{"compound": "WSeTe", "space_group": "#12", "system": "two-dimensional (2D) nanosheet, 4-layer", "method": "HLE17", "electron work function [eV]": 5.83}
{"compound": "ZrHfCN (100) surface", "space_group": "#119", "system": "6.9 Å thick film", "method": "HSE06", "remark": "doubtful: it includes the strain energy of another functional's geometry", "surface formation energy [J m⁻²]": 1.67}
{"compound": "Au₂VNb₂", "space_group": "#139", "method": "mBEEF", "E_f [eV atom⁻¹]": -0.20}
{"compound": "Cu₃CsO₂", "space_group": "#164", "system": "Cu-site Zn (Zn(Cu)), 1 out of 18", "method": "r²SCAN", "theoretical max. energy gap near E_F [eV]": 0.929, "theoretical E_LUMO − E_HOMO [eV]": 0.443}
{"compound": "ZrTa3V8", "space_group": "P3m1", "method": "r²SCAN", "DOS within ~0.4 eV of E_F [states/eV per atom]": 1.168}
{"compound": "stannite SnCdCu₂Te₄", "system": "Cd-site Ti (Ti(Cd)), 1 out of 4", "method": "HSE06", "theoretical max. energy gap near E_F [eV]": 0.238, "theoretical E_LUMO − E_HOMO [eV]": 0.000}
{"compound": "HfTl₂Se₃ (010) surface", "space_group": "#11", "system": "4.0 Å thick film", "method": "HISS", "CBM depth below vacuum [eV]": 3.13}
{"compound": "Zr₂HfSiC₄ (11-20) surface", "space_group": "#156", "system": "6.9 Å thick film", "method": "vdW-DF2", "valence band maximum below the vacuum level [eV]": 3.63}